Computed values

Crystal  Symmetry  Case  Theory  Remark  Result
H3TeCCl3  P2_1/c  -  r²SCAN+D3(BJ)  -  length of lattice vector c 10.60 Å; mass density 2.800 g/cm^3; average nearest-neighbor distance ⟨d_NN⟩ 1.749 Å; β (conventional cell) 120.8 deg; d_min(Cl–first shell) 2.381 Å; first-shell Cl bond distance (max.) 2.971 Å
HgZnSiSe2S2  P-4  +1.5% biaxial strain in the (110) plane  DFT-PBEsol  -  length of lattice vector c 11.50 Å; mass density 5.258 g/cm^3; average nearest-neighbor distance ⟨d_NN⟩ 2.299 Å; d_min(Se–first shell) 2.296 Å; first-shell Se bond distance (max.) 2.653 Å; ε_zz (z normal to the (110) plane) -0.679 %
Ba2Ca2HgO8Zn3  P4/mmm  uniaxial strain ∥ [100]: -0.8%  DFT-PBEsol  -  length of lattice vector c 15.33 Å; mass density 6.114 g/cm^3; average nearest-neighbor distance ⟨d_NN⟩ 2.131 Å; d_min(Hg–first shell) 2.001 Å; first-shell Hg bond distance (max.) 2.001 Å; mean transverse normal strain 0.290 %
HfN2Ti  P-6m2  -1% biaxial strain parallel to (10-10)  DFT-PBEsol  -  length of lattice vector c 5.492 Å; mass density 10.06 g/cm^3; average nearest-neighbor distance ⟨d_NN⟩ 2.176 Å; d_min(N–first shell) 2.157 Å; first-shell N bond distance (max.) 2.234 Å; ε_zz (z normal to the (10-10) plane) 0.527 %
AlIn2N3  P3m1  +2% biaxial strain parallel to (10-10)  DFT-PBEsol  -  length of lattice vector c 16.92 Å; mass density 5.863 g/cm^3; average nearest-neighbor distance ⟨d_NN⟩ 2.041 Å; d_min(N–first shell) 1.891 Å; first-shell N bond distance (max.) 2.218 Å; ε_zz (z normal to the (10-10) plane) -1.688 %
Sr3TiMoO7  I4mm  +0.8% uniaxial strain along [100]  DFT-PBEsol  -  length of lattice vector c 20.48 Å; mass density 5.503 g/cm^3; average nearest-neighbor distance ⟨d_NN⟩ 2.106 Å; d_min(Mo–first shell) 1.946 Å; first-shell Mo bond distance (max.) 2.059 Å; mean transverse normal strain -0.184 %
Co3GePtSi3  R3  +1.5% biaxial strain parallel to (11-20)  DFT-PBE  -  length of lattice vector c 8.215 Å; mass density 8.858 g/cm^3; average nearest-neighbor distance ⟨d_NN⟩ 2.380 Å; d_min(Si–first shell) 2.355 Å; first-shell Si bond distance (max.) 3.058 Å; ε_zz (z normal to the (11-20) plane) -1.394 %
COZr2  R-3m  -  DFT-PBEsol  doubtful  length of lattice vector c 16.10 Å
TaSi5C5Sn  P3  -1.5% uniaxial strain along [11-20]  DFT-PBE  -  length of lattice vector c 5.101 Å; mass density 5.600 g/cm^3; average nearest-neighbor distance ⟨d_NN⟩ 1.991 Å; d_min(Ta–first shell) 2.496 Å; first-shell Ta bond distance (max.) 2.586 Å; mean transverse normal strain 0.459 %
Hf3O8Zr  P-4m2  +1% biaxial strain parallel to (100)  DFT-PBEsol  -  length of lattice vector c 10.41 Å; mass density 9.429 g/cm^3; average nearest-neighbor distance ⟨d_NN⟩ 2.064 Å; d_min(Hf–first shell) 2.056 Å; first-shell Hf bond distance (max.) 2.074 Å; ε_zz (z normal to the (100) plane) -0.776 %
MoO6Te  P4/mmm  -  DFT-PBEsol  doubtful  length of lattice vector c 7.571 Å; average distance from the Te site to its 6 nearest neighbors 1.897 Å
Mg2AsF  R-3m  at 10 GPa  DFT-PBEsol  -  length of lattice vector c 9.069 Å; mass density 4.104 g/cm^3; average nearest-neighbor distance ⟨d_NN⟩ 2.130 Å; average distance from the Mg site to its 14 nearest neighbors 2.881 Å
In3GaAs2Sb2  R3m  -0.5% uniaxial strain along [11-20]  DFT-PBE  -  length of lattice vector c 43.79 Å; mass density 5.344 g/cm^3; average nearest-neighbor distance ⟨d_NN⟩ 2.688 Å; d_min(Ga–first shell) 2.685 Å; first-shell Ga bond distance (max.) 2.719 Å; mean transverse normal strain 0.146 %
HfN3TiV  P3m1  +1.6% biaxial strain parallel to (10-10)  DFT-r2SCAN  -  length of lattice vector c 7.453 Å; mass density 8.693 g/cm^3; average nearest-neighbor distance ⟨d_NN⟩ 2.134 Å; d_min(V–first shell) 2.100 Å; first-shell V bond distance (max.) 2.168 Å; ε_zz (z normal to the (10-10) plane) -1.076 %
BiSb5Tl6  P-4m2  uniaxial strain ∥ [100]: -2%  DFT-PBE  -  length of lattice vector c 20.70 Å; mass density 7.143 g/cm^3; average nearest-neighbor distance ⟨d_NN⟩ 2.944 Å; d_min(Tl–first shell) 2.934 Å; first-shell Tl bond distance (max.) 3.010 Å; mean transverse normal strain 0.684 %
C5TaZr4  I4/mmm  uniaxial strain ∥ [100]: -0.8%  DFT-PBEsol  -  length of lattice vector c 23.11 Å; mass density 8.188 g/cm^3; average nearest-neighbor distance ⟨d_NN⟩ 2.272 Å; d_min(C–first shell) 2.218 Å; first-shell C bond distance (max.) 2.393 Å; mean transverse normal strain 0.177 %
Co4Ir  I4/mmm  -  DFT-PBEsol  doubtful  length of lattice vector c 17.05 Å
diplatinum silicide (Pt2Si)  P6_3/mmc  P = 10 GPa  DFT-PBE  doubtful  length of lattice vector c 5.971 Å
MgO3SnZn  P3m1  -  DFT-PBEsol  doubtful  length of lattice vector c 17.07 Å
copper(II) chloride (CuCl2)  P2_1/c  -  PBE+D3(BJ)  doubtful  length of lattice vector c 6.319 Å
Co4GeSi3  R3  uniaxial strain ∥ [11-20]: +2%  DFT-PBE  -  length of lattice vector c 7.777 Å; mass density 7.132 g/cm^3; average nearest-neighbor distance ⟨d_NN⟩ 2.335 Å; d_min(Co–first shell) 2.316 Å; first-shell Co bond distance (max.) 2.835 Å; mean transverse normal strain -0.535 %
CFe6Ga2  P4/mmm  -2.4% biaxial strain parallel to (100)  DFT-PBEsol  -  length of lattice vector c 6.828 Å; mass density 8.422 g/cm^3; average nearest-neighbor distance ⟨d_NN⟩ 2.132 Å; d_min(Ga–first shell) 2.498 Å; first-shell Ga bond distance (max.) 2.657 Å; ε_zz (z normal to the (100) plane) 1.870 %
IrMn3N  P-4m2  uniaxial strain ∥ [100]: -0.8%  DFT-PBE  -  length of lattice vector c 3.865 Å; mass density 10.74 g/cm^3; average nearest-neighbor distance ⟨d_NN⟩ 2.071 Å; d_min(Mn–first shell) 1.921 Å; first-shell Mn bond distance (max.) 1.938 Å; mean transverse normal strain 0.171 %
CGe2Si  P-4m2  +1% biaxial strain parallel to (100)  DFT-r2SCAN  -  length of lattice vector c 5.199 Å; mass density 4.622 g/cm^3; average nearest-neighbor distance ⟨d_NN⟩ 2.157 Å; d_min(Ge–first shell) 2.094 Å; first-shell Ge bond distance (max.) 2.336 Å; ε_zz (z normal to the (100) plane) -0.479 %